Simulation summary

PBEsol predicts that an atomically thin sheet of Mo2SeSTe2 (remark: doubtful) has a VBM depth below vacuum of 5.7 eV.

HSE06 predicts that a SiGe(010) slab [Amm2] (slab thickness 5.9 Å, H-passivated) has a VBM depth below vacuum of 5.1 eV.

rVV10 predicts that a (001) slab of ScLuO3 (~12 Å thick, indexed on the ordered crystal's axes, outermost O replaced by Se) has a VBM depth below vacuum of 5.0 eV.

PBE predicts that an atomically thin sheet of SnPtS2Se2 [C2/m] (2L) has a VBM depth below vacuum of 5.7 eV.

PBEsol gives the (10-10) surface of α-quartz SiO2 [P3121] (10.0 Å film) a VBM depth below vacuum of 7.9 eV. In the lab, SiO2 (amorphous) shows an ionisation energy of 9.4 eV.

HSE06@PBE predicts that a GeSiO4(110) slab [C222_1] (film thickness 5.0 Å) has a VBM depth below vacuum of 9.8 eV.

rev-vdW-DF2 gives an atomically thin sheet of Sn2SeTe [P2_1/m] (2L) a VBM depth below vacuum of 4.4 eV.

PBE+D3(BJ) predicts that an atomically thin sheet of ZrSSe [P3m1] (4L) (remark: doubtful) has a VBM depth below vacuum of 5.7 eV.

PW91 gives a Zn5S4Se(11-20) slab [R3m] (film thickness 7.8 Å) a VBM depth below vacuum of 6.1 eV.

PBE+D4 predicts that a NaC(110) slab [I4_1/acd] (film thickness 12.0 Å) has a VBM depth below vacuum of 5.0 eV.

LDA predicts that a sheet of MoSeTe [P-3m1] (1 layer) (remark: doubtful) has a VBM depth below vacuum of 5.6 eV.

PBE gives an Y2O3(0001) slab [R-3c] (film thickness 10.0 Å) a VBM depth below vacuum of 3.5 eV.

PBE predicts that the (010) surface of GeSnO4 [Cmmm] (9.8 Å film) has a VBM depth below vacuum of 7.1 eV.

PBEsol gives the (001) surface of ZrTiO4 [C2/m] (12.9 Å film) a VBM depth below vacuum of 8.3 eV.

LDA predicts that the (100) surface of SnSi2Ge3 [I-4m2] (4.1 Å film, hydrogen-capped) has a VBM depth below vacuum of 4.6 eV.

PBE+D3(BJ) gives a GeSi2C2Sn(11-20) slab [P3m1] (film thickness 5.2 Å) a VBM depth below vacuum of 4.6 eV.

LDA predicts that the (11-20) surface of CdZnO2 [P3m1] (10.1 Å film) has a VBM depth below vacuum of 5.9 eV.

HSE06@PBE gives a sheet of InGaS2 [R3m] (3 layers) (remark: doubtful) a VBM depth below vacuum of 6.7 eV.

PBEsol gives a Ga3PAsSb(010) slab [Cm] (film thickness 6.2 Å) a VBM depth below vacuum of 5.0 eV.

BLYP predicts that the (11-20) surface of Li4CdP2 [R-3m] (8.7 Å film) has a VBM depth below vacuum of 3.7 eV.

HSE06@PBE gives a 2H-AuAlO2(10-10) slab [P6_3/mmc] (film thickness 12.7 Å) a VBM depth below vacuum of 5.4 eV.

WC gives the (001) surface of GeSiN2O [P21] (9.6 Å film) a VBM depth below vacuum of 6.4 eV.

LDA predicts that an atomically thin sheet of MgSn3O4 [Pmm2] (number of layers: 1) (remark: doubtful) has a VBM depth below vacuum of 5.4 eV.

HSE06 predicts that a sheet of BN [P-6m2] (3 layers) has a VBM depth below vacuum of 6.5 eV.